DFT results

crystal & case & method & remark & E$_{TS}$ relative to the separated reactants [eV] & net reaction energy with reactants and products at infinite separation [eV] \\
\hline
amorphous Al$_{2}$O$_{3}$ surface bearing 7.2 OH groups per nm² & reaction C6H13S* + H2 → HexSH + H* at a full inhibitor layer of hexanethiol (bound by HexSH + OH* → C6H13S* + H2O; 4.5 per nm²), 1.11 nm² periodic slab model & rev-vdW-DF2//r2SCAN+rVV10 & r2SCAN+rVV10 missed its lab check on layers' densities and losses; one patch of a glass that a learned potential made; the slab has a lower form & 1.73 & 1.29 \\